DFT results

Ag<sub>2</sub>Cu<sub>2</sub>TeO<sub>6</sub> (space group C2/m, No. 12), (0 1 0) facet, film thickness 13.2 Å by PBEsol (remark: not the ground state) -> density of states within about 0.2 eV of the Fermi energy 0.371 states/eV per atom, spin polarization near E<sub>F</sub> -18.96 %, maximum site-projected spin moment 0.534 μB
ordered Sr<sub>0.5</sub>Ca<sub>0.5</sub>AuSn (space group P-3m1, No. 164), (11-20) facet, film thickness 7.2 Å by HSE12s -> density of states within about 0.2 eV of the Fermi energy 0.406 states/eV per atom